{"compound": "B3As2Sb", "space_group": "P-4m2", "system": "on the lattice of B3P2Sb", "method": "r2SCAN", "wavenumber of the lowest-lying optical phonon at the Brillouin zone centre (negative if imaginary) [cm^-1]": 99.29}
{"compound": "ScZrAuZn", "space_group": "P4mm", "method": "TM", "density of states within about 0.2 eV of the Fermi energy [states/eV per atom]": 0.971, "Fermi-surface average of v_F [10⁵ m/s]": 2.384}
{"compound": "KSrRhF6", "space_group": "P312", "method": "r2SCAN+D3(BJ)-ATM", "volume per atom [Å3/atom]": 16}
{"compound": "Sn2Bi2Te2S3", "space_group": "Cm", "method": "PBEsol", "remark": "doubtful: the cell and its end members may not have kept one structure", "ΔH_mix relative to Sn2Bi2Te5 (Cm) and Sn2Bi2S5 (Cm) [meV atom⁻¹]": 38.03}